r²SCAN+rVV10 gives one monolayer of SiGeS2 in the SnS structure type, oriented with Si,S above and Ge,S below (polar initial guess, then relaxed) (remark: not checked against measurements; the polarization's branch is taken from another method; another form is lower than the polar one) a 2D in-plane polarization Pin of 604 pC/m and an effective charge per metal atom averaged over the polar displacement of 3.9 e. HSE06 on r²SCAN+rVV10 geometries predicts that Janus monolayer Pb2SSe of SnS type with Pb–S in the top sublayer and Pb–Se in the bottom sublayer (polar initial guess, then relaxed) (remark: not checked against measurements) has a 2D in-plane polarization Pin of 96 pC/m, an electrostatic potential step ΔV (upper minus lower vacuum) of 0.103 V and an effective charge per metal atom averaged over the polar displacement of 4.4 e.